Simulation summary

Formula; Space group; System; Theory; Result
LiMgTi4V2N8; C222; -; r2SCAN; mean atomic volume 9.2 Å3/atom
Cu2ZnO4; Fd-3m; -; r2SCAN+U; formation enthalpy -0.92 eV per atom
beta1-Cu3Al; Fm-3m; -; r2SCAN; calculated band gap E_g 0.00 eV
Co2Ru5; R-3m; -; r2SCAN; "calculated density 11.42 g/cc; formation energy with respect to competing phases 134 meV per atom; E_coh per atom 5.71 eV per atom; DOS at the Fermi level 0.96 per eV per atom"
Mn4Fe3Sb3; Amm2; -; r2SCAN+rVV10; mean atomic volume 16.9 Å3/atom
MnFeRuSn; I-4m2; -; r2SCAN; mean atomic volume 14.9 Å3/atom
Ac2Zn3P4; Pmn21; non-spin-polarized; r2SCAN+rVV10; "calculated density 6.55 g/cc; E_coh per atom 3.96 eV per atom"
Fe3VS4; P63mc; -; HSE06; mean AM spin splitting at the HSE06 level 0.016 eV